VTiCN in R3m, oxygen dopant on a nitrogen site (next to 6 Ti), 1 in 8
functional: DFT-PBEsol
density of states within about 0.4 eV of the Fermi energy: 0.473 states/eV per atom

Zr3FeSi3 in C2/m, germanium dopant on a silicon site (next to 3 Fe), 1 in 18
functional: DFT-PBEsol
substitution energy E_sub: 0.6 eV

La3GdCd12 in P-6m2
functional: HISS
density of states within about 0.4 eV of the Fermi energy: 0.489 states/eV per atom
near-EF spin polarization: -2.63 %
maximum local spin moment: 7.277 Bohr magnetons

SnAsTe3, lead dopant on an arsenic site in a sheet, 1 in 7
functional: hybrid DFT (HSE06)
remark: doubtful: the cells may differ in a second way, such as a distortion that only some of them made, so their differences needn't come from the stated change
substitution energy E_sub: -0.9 eV